DFT results

Formula	Symmetry	Case	Functional	Result
Rb2Co3S4	Ibam, orthorhombic	at 300 K	r²SCAN	lattice thermal conductivity κ_L in the a direction 2.4 W/m-K; LTC along the b-axis 2.3 W/m-K; κ_L along c 1.5 W/m-K
BaCu2F8	C2	at 300 K	r²SCAN	lattice contribution to the thermal conductivity 0.75 W/m-K; lattice thermal conductivity κ_pure of isotopically pure material 0.75 W/m-K; phonon thermal conductivity κ_ph in grains of size 100 nm 0.70 W/m-K; thermal diffusivity of the lattice 0.33 mm²/s; isochoric volumetric heat capacity 2.31 MJ/(m³ K); heat-capacity-weighted anharmonic phonon linewidth as a percentage of frequency 7.4
6H-Ba3NiRu2O9	-	at 300 K	r²SCAN+U	lattice contribution to the thermal conductivity 3.8 W/m-K; lattice thermal conductivity κ_pure of isotopically pure material 3.8 W/m-K; phonon thermal conductivity κ_ph in grains of size 100 nm 2.8 W/m-K; thermal diffusivity of the lattice 1.5 mm²/s; isochoric volumetric heat capacity 2.49 MJ/(m³ K); heat-capacity-weighted anharmonic phonon linewidth as a percentage of frequency 1.8
barium tetragermanate-type BaSi4O9	P321, trigonal	at 300 K	r²SCAN	lattice thermal conductivity κ_L in the a direction 3.5 W/m-K; LTC along the b-axis 3.5 W/m-K; κ_L along c 12 W/m-K
Ba2CeSbO6	C2/m	at 300 K	r²SCAN+U	lattice thermal conductivity κ_L in the a direction 1.7 W/m-K; LTC along the b-axis 1.7 W/m-K; κ_L along c 1.8 W/m-K
Zn2Ni3O8	P63mc	at 600 K	r²SCAN+U	lattice contribution to the thermal conductivity 6.7 W/m-K; lattice thermal conductivity κ_pure of isotopically pure material 6.8 W/m-K; phonon thermal conductivity κ_ph in grains of size 100 nm 4.8 W/m-K; thermal diffusivity of the lattice 1.7 mm²/s; isochoric volumetric heat capacity 3.88 MJ/(m³ K); heat-capacity-weighted anharmonic phonon linewidth as a percentage of frequency 1.9
CsGdP4O12	P21/c, monoclinic	at 600 K	r²SCAN	lattice contribution to the thermal conductivity 0.88 W/m-K; lattice thermal conductivity κ_pure of isotopically pure material 0.89 W/m-K; phonon thermal conductivity κ_ph in grains of size 100 nm 0.85 W/m-K; thermal diffusivity of the lattice 0.35 mm²/s; isochoric volumetric heat capacity 2.55 MJ/(m³ K); heat-capacity-weighted anharmonic phonon linewidth as a percentage of frequency 4.0
ordered BaTe0.5S0.5	R-3m, rhombohedral	at 600 K	r²SCAN+rVV10	lattice thermal conductivity κ_L in the a direction 1.6 W/m-K; LTC along the b-axis 1.6 W/m-K; κ_L along c 1.9 W/m-K
GeAsP	P21	at 300 K	r²SCAN+rVV10	lattice contribution to the thermal conductivity 15 W/m-K; lattice thermal conductivity κ_pure of isotopically pure material 15 W/m-K; phonon thermal conductivity κ_ph in grains of size 100 nm 5.7 W/m-K; thermal diffusivity of the lattice 8.9 mm²/s; isochoric volumetric heat capacity 1.66 MJ/(m³ K); heat-capacity-weighted anharmonic phonon linewidth as a percentage of frequency 0.51
Al3Te3I	Pnma, orthorhombic	at 600 K	r²SCAN+rVV10	lattice contribution to the thermal conductivity 1.1 W/m-K; lattice thermal conductivity κ_pure of isotopically pure material 1.1 W/m-K; phonon thermal conductivity κ_ph in grains of size 100 nm 0.96 W/m-K; thermal diffusivity of the lattice 0.91 mm²/s; isochoric volumetric heat capacity 1.23 MJ/(m³ K); heat-capacity-weighted anharmonic phonon linewidth as a percentage of frequency 2.3
Li4P2S6	P-3m1, trigonal	at 300 K	r²SCAN	lattice contribution to the thermal conductivity 1.6 W/m-K; lattice thermal conductivity κ_pure of isotopically pure material 1.6 W/m-K; phonon thermal conductivity κ_ph in grains of size 100 nm 1.4 W/m-K; thermal diffusivity of the lattice 0.81 mm²/s; isochoric volumetric heat capacity 2.00 MJ/(m³ K); heat-capacity-weighted anharmonic phonon linewidth as a percentage of frequency 5.2
MgP2	Pna21, orthorhombic	at 600 K	r²SCAN	lattice thermal conductivity κ_L in the a direction 4.8 W/m-K; LTC along the b-axis 5.3 W/m-K; κ_L along c 6.7 W/m-K